Calculated properties

GGA-PBEsol predicts that NaBGeO4 in I-4 has an elastic constant C33 of 127.5 GPa, an elastic constant C44 of 46.20 GPa, a Poisson's ratio (Hill average) of 0.282, a longitudinal speed of sound in a polycrystal of 6.634 km/s, a transverse speed of sound in a polycrystal of 3.655 km/s and an elastic Debye temperature of 537.3 K. GGA-PBEsol gives FeRbO3 in R-3m an elastic constant C33 of 48.14 GPa, an elastic constant C44 of 25.48 GPa, a highest zone-centre vibration of the computed cell of 690.3 cm⁻¹, a Poisson's ratio (Hill average) of 0.262, a longitudinal speed of sound in a polycrystal of 4.934 km/s and a transverse speed of sound in a polycrystal of 2.801 km/s. GGA-PBEsol gives Al2Cu2ZrY in P-6m2 an elastic constant C33 of 121.5 GPa, an elastic constant C44 of 60.93 GPa, a Poisson's ratio (Hill average) of 0.262, a longitudinal speed of sound in a polycrystal of 5.564 km/s, a transverse speed of sound in a polycrystal of 3.161 km/s and an elastic Debye temperature of 399.5 K. GGA-PBEsol predicts that AuLi5O2Te in P4/mmm has an elastic constant C33 of 85.47 GPa, an elastic constant C44 of 9.62 GPa, a Poisson's ratio (Hill average) of 0.331, a longitudinal speed of sound in a polycrystal of 3.851 km/s, a transverse speed of sound in a polycrystal of 1.935 km/s and an elastic Debye temperature of 262.1 K. GGA-PBEsol predicts that IrRuNb in P6_3/mmc has an elastic constant C33 of 514.0 GPa, an elastic constant C44 of 57.05 GPa, a Drude plasma energy (mean over directions) of 4.280 eV, a Drude plasma energy (in the basal plane) of 4.114 eV, a Drude plasma energy (along c) of 4.592 eV and a resistivity times mean free path, ρλ (mean over directions) of 13.33 10⁻¹⁶ Ω m². GGA-PBEsol predicts that Pd4AuCu in P4/mmm has an elastic constant C33 of 220.1 GPa, an elastic constant C44 of 85.28 GPa, a Drude plasma energy (mean over directions) of 5.822 eV, a Drude plasma energy (in the basal plane) of 6.023 eV, a Drude plasma energy (along c) of 5.397 eV and a resistivity times mean free path, ρλ (mean over directions) of 7.229 10⁻¹⁶ Ω m². rVV10 gives Pb6SSeTe4 in P3m1 an elastic constant C33 of 62.68 GPa, an elastic constant C44 of 39.79 GPa, a Poisson's ratio (Hill average) of 0.261 and a hole mass (harmonic mean over directions) of 0.152 m_e. rVV10 gives Ge2SSe3 in P-3m1 an elastic constant C33 of 28.57 GPa, an elastic constant C44 of 8.09 GPa and a Poisson's ratio (Hill average) of 0.315. GGA-PBEsol gives Nb2W2RuC5 in P3m1 an elastic constant C33 of 811.3 GPa, an elastic constant C44 of 168.8 GPa, a Poisson's ratio (Hill average) of 0.269, a longitudinal speed of sound in a polycrystal of 7.252 km/s, a transverse speed of sound in a polycrystal of 4.077 km/s and an elastic Debye temperature of 616.0 K. GGA-PBEsol predicts that Pd2PtSi2 in P4/mbm has an elastic constant C33 of 199.8 GPa, an elastic constant C44 of 57.24 GPa, a Poisson's ratio (Hill average) of 0.399, a longitudinal speed of sound in a polycrystal of 4.848 km/s, a transverse speed of sound in a polycrystal of 1.986 km/s and an elastic Debye temperature of 277.2 K. GGA-PBEsol predicts that LiCsS in P-6m2 has an elastic constant C33 of 52.96 GPa, an elastic constant C44 of 13.72 GPa, a Poisson's ratio (Hill average) of 0.247, a longitudinal speed of sound in a polycrystal of 3.658 km/s, a transverse speed of sound in a polycrystal of 2.121 km/s and an elastic Debye temperature of 235.0 K. GGA-PBEsol predicts that Ni2CoPtSi2 in P4mm has an elastic constant C33 of 393.1 GPa, an elastic constant C44 of 67.92 GPa, a Poisson's ratio (Hill average) of 0.362, a longitudinal speed of sound in a polycrystal of 5.658 km/s, a transverse speed of sound in a polycrystal of 2.628 km/s and an elastic Debye temperature of 387.3 K.